{"formula": "Ni2IrGe", "sg": "P4/mmm", "xc": "DFT-r2SCAN", "mean atoms-in-molecules (AIM) charge on Ni [e]": 0.12, "mean atoms-in-molecules (AIM) charge on Ir [e]": -0.73, "mean atoms-in-molecules (AIM) charge on Ge [e]": 0.49}
{"formula": "orthorhombic CsMnCl₃·2H₂O", "sg": "Pcca", "xc": "r2SCAN+U", "mean atoms-in-molecules (AIM) charge on Cs [e]": 0.89, "mean atoms-in-molecules (AIM) charge on Mn [e]": 1.51, "mean atoms-in-molecules (AIM) charge on O [e]": -1.26, "mean atoms-in-molecules (AIM) charge on H [e]": 0.61, "mean atoms-in-molecules (AIM) charge on Cl [e]": -0.78}